Simulation summary

According to DFT-HSE06, orthorhombic Zn6Cd2SeTe7 (space group Pmm2, #25) (remark: doubtful: it includes the strain energy of another functional's geometry) has an excess enthalpy over a mechanical mixture of Pmm2 Zn8SeTe7 and Pmm2 Cd8SeTe7 of 22.16 meV/atom.